FeSi-type RuSi in P213, interstitial K by DD-RSH-CAM (remark: the guest may have taken a host atom's site) => dNN(K–Ru) at q = +1 2.44 Å, dNN(K–Ru) at q = 0 2.44 Å
elementary step Si2H6_ad → 2 SiH3_ad on Mo(321) with a Cl precoverage of 7.2 × 10¹⁴ atoms/cm², slab cell with a surface area of 1.11 nm² by optB88-vdW//rev-vdW-DF2 (remark: the same calculation in rev-vdW-DF2 missed its lab check on clean surfaces' barriers; the layer rearranges into a higher form than its reference, and a lower one may exist; an adsorbed state may be short-lived; it may split as it lands; only an estimate, as no saddle converged) => barrier height from the adsorbed reactant to the transition state 0.30 eV
pentamolybdenum trisilicide in I4/mcm, no. 140, W5Si3-type crystal, [100] tensile test, cell otherwise free to relax by DFT-r2SCAN => lateral strain ε_lat normal to the plane containing the load axis and [010] at 1% longitudinal tensile strain -0.2 %, lateral strain ε_lat normal to the plane containing the load axis and [010] at 2.5% longitudinal tensile strain -0.6 %, lateral strain ε_lat normal to the plane containing the load axis and [010] at 5% longitudinal tensile strain -1.3 %, lateral strain ε_lat normal to the plane containing the load axis and [010] at 7.5% longitudinal tensile strain -1.8 %, lateral strain ε_lat normal to the plane containing the load axis and [010] at 10% longitudinal tensile strain -2.4 %, lateral strain ε_lat normal to the plane containing the load axis and [010] at 12.5% longitudinal tensile strain -2.8 %
amorphous Ga2O3, Ga atom (bonded to 4 O at 1.81 to 1.86 Å), defect-free, quenched sample 5 by r2SCAN with semicore states (remark: such values missed their lab check; a learned potential made the glass) => ⁷¹Ga NMR quadrupolar coupling parameter C_Q 12.0 MHz
cobalt disilicide in Fm-3m, no. 225, additional atom of platinum, kick-out configuration on an Co site by LAK + defect scattering theory (remark: not checked against measurements; less reliable, as a host atom has left its site; probably only metastable against splitting into two defects) => dρ_0/dc (c → 0) 8.73 μΩ cm per at.%
reaction Ru(Me-amd)2(CO)2* → Ru(Me-amd)(CO)2* + Me-amd* on Ru(10-15) precovered with 5.9 CO per nm², 1.69 nm² cell, Me-amd: N,N'-dimethylacetamidinate by rev-vdW-DF2 (remark: this method missed its lab check on clean surfaces' barriers; any barrier to entering the layer is left out) => ETS relative to the gas-phase reactant -4.93 eV
amorphous In-Ga-Zn oxide (In:Ga:Zn = 3:2:1), O atom (bonded to 3 In at 2.07 to 2.18 Å), defect-free, quenched sample 6 by LAK on r2SCAN geometries (remark: such values missed their lab check; a learned potential made the glass) => ¹⁷O QCC (C_Q) 4.84 MHz
Ge-Ti co-doped m-ZrO2 (P21/c), 6.25 cat% Ge and 6.25 cat% Ti, fully relaxed Zr28Ge2Ti2O64 supercell, one special quasi-random structure by r2SCAN+rVV10 => monoclinic angle β 98.6 degrees, cell volume per cation 34.58 Å3
dissociation of adsorbed Si2Cl6 into adsorbed SiCl2SiCl3 and Cl on the F-covered, Si-terminated TaSi2(10-12) surface (15.7 F nm⁻²), slab cell with a surface area of 1.53 nm² by harmonic transition-state theory on optB88-vdW//rev-vdW-DF2 (remark: the same calculation in rev-vdW-DF2 missed its lab check on clean surfaces' barriers; the surface itself rearranges; the layer rearranges into a lower form than its reference; the layer has a lower arrangement that the search missed; the barrier may be far too high, as the path may not begin at the reactant's lowest pose; counts from the reactant's rearranged layer; the top may be too high, as its layer is in a higher form than the reactant's; the search may have missed a lower arrangement of the layer; may include a further rebuilding of the surface; no saddle was found on the path; may be too fast, as any rise to the separated fragments isn't counted) => log10 k_fwd (s⁻¹) at 200 °C -10.2, log10 k_fwd (s⁻¹) at 300 °C -6.0, log10 k_fwd (s⁻¹) at 400 °C -3.0
a-GaZnO (Ga:Zn = 1:1), Ga atom (bonded to 4 O at 1.80 to 1.87 Å) (the higher in coupling of 2 such), non-defective cell, melt-quench realization 7 by r2SCAN with semicore states (remark: such values missed their lab check; a learned potential made the glass) => ⁷¹Ga NMR quadrupolar coupling parameter C_Q -12.8 MHz
low-density amorphous InGaZnO4 (5.24 g/cm³), O atom (bonded to 2 In, 1 Ga and 1 Zn; 2.73 Å from the defect) at an O vacancy with one H 3.1 Å away (charge -1; as H on metal; the missing O was bonded to 1 In, 2 Ga and 1 Zn; the metals nearest to the vacant site are Zn at 1.6 Å, In at 2.0 Å, Ga at 2.3 Å, In at 3.2 Å and Ga at 3.4 Å) by HSE06 on r2SCAN geometries (remark: such values missed their lab check; a learned potential made the glass; it may ionize in a larger cell; metals trap two of the electrons, and in HSE06 such forms are almost never as stable as charge +1) => ¹⁷O QCC (C_Q) 2.89 MHz
abstraction reaction Zn(C2H5)2 + CH3 → Zn(C2H4)(C2H5) + CH4 in the gas phase by CCSD(T)//ωB97X-D3(BJ) => enthalpy of reaction at 298 K -46.6 kJ/mol
α-cristobalite SiO2(101) with 4.9 single silanols per nm², reaction O-P(NMe2)2* + H2O → O-P(NMe2)(OH)* + HNMe2 (co-reactant's ligand exchange; following O-H* + P(NMe2)3 → O-P(NMe2)2* + HNMe2; the grafted P is bonded to one O of the surface), 1.63 nm² cell by r2SCAN+rVV10 => TS bond length of the new H-N bond 1.01 Å, TS bond length of the new P-O bond 2.02 Å, saddle-point distance R(O···H) of the bond broken in the reaction 2.19 Å, saddle-point distance R(P···N) of the bond broken in the reaction 2.67 Å
non-crystalline SnO2, reaction Sn-O + NH3 → Sn-NH2 + H-O of one molecule with one Sn-O bond, a single typical 2.06 Å bond between the attacked Sn (bound to 5 O) and the leaving O (bound to 3 Sn, angles to the bond 119° and 131°) by r2SCAN+rVV10 (remark: this method missed its lab check on reaction energies; a learned potential made the glass; other bonds change too; the search is unsure in glasses with a metal) => energy of reaction from the separated gas molecule and glass, negative when energetically favored 1.97 eV
cleavage of the Si–O bond by aqueous OH⁻ in the Si(OSiH3)F2-OSiH3 cluster model of SiO2, 2 additional explicit H₂O, etchant at 1 mol L⁻¹, associative reaction path by ωB97M-V/C-PCM//B3LYP-D4 (remark: this method missed its lab check) => Gibbs energy of activation for TS1 measured from the separated reactants (Si-O formation and H transfer, 25 °C) 17.8 kJ/mol, relative Gibbs energy of the intermediate adduct (25 °C, separated reactants taken as zero) -71.3 kJ/mol, free energy of the second transition state (Si–O bond breaking) relative to the isolated reactants at 25 °C -11.0 kJ/mol, ΔG(separated reactants → product complex) at 25 °C -63.4 kJ/mol
solid Hf(C15H28N3)(NMe2)3 (C15H28N3 has SMILES CN(C)C(=NC1CCCCC1)[N-]C1CCCCC1), molecular crystal, space group P21/c, 4 formula units per primitive cell, hypothetical packing copied from the Ti analogue by r2SCAN+rVV10//rev-vdW-DF2 (remark: the same calculation in rev-vdW-DF2 missed its lab check on differences between like compounds) => sublimation energy excluding zero-point and thermal contributions 152.6 kJ/mol, Δ_subH at 298 K (approximated by static Δ_subE − 2RT) 147.7 kJ/mol